Simulation summary

At the r2SCAN+rVV10 level, CsAcHgSe3 (Cmcm) shows a nearest-neighbour Hg–Se distance of 2.62 Å, a nearest-neighbour Ac–Se distance of 3.09 Å and a nearest-neighbour Cs–Se distance of 3.61 Å.

At the DFT (r2SCAN) level, trigonal ordered Zr₀.₅Ti₁.₅C (P-3m1) shows an average Bader charge of Zr of 1.04 e, an average Bader charge of Ti of 1.08 e and an average Bader charge of C of -2.15 e.

At the r2SCAN+U+rVV10 level, monoclinic Mn₂Ag₃Br₈ (C2/m) shows a computed Eg of 0.0 eV.

At the DFT (r2SCAN) level, tetragonal InPd₇As₂Te₂ (I4/mmm) shows a real part of the relative permittivity at 633 nm of -13 and an imaginary part of the dielectric function at 633 nm of 23.

According to DFT (r2SCAN), tetragonal Ni₂Co₃ (P4/mmm) (remark: metallic, and in good metals electrons carry most of the heat) has a K/μ of 2.25, a vl of 6.18 km s⁻¹, a transverse sound velocity of 3.26 km s⁻¹, an average sound speed v_avg of 3.65 km s⁻¹, a θ_Debye of 493 K and a minimum lattice thermal conductivity of 1.5 W m-1 K-1.

At the DFT (r2SCAN) level, rhombohedral MnMgN₂ (R-3m) shows a valence-band separation Ev1 − Ev2 within the VBM spin channel of 0.00 eV.

At the DFT (r2SCAN) level, cubic PuBiK₂O₆ (Fm-3m) shows a net magnetization of 0.0 Bohr magnetons per atom.

At the r2SCAN shifted to the HSE06 gap level, tetragonal Sn₂FeTe₂F₂ (P-4m2) shows a real part of the refractive index at 589 nm with the electric field perpendicular to c of 3.97 and a real part of the refractive index for E ∥ c at 589 nm of 3.19.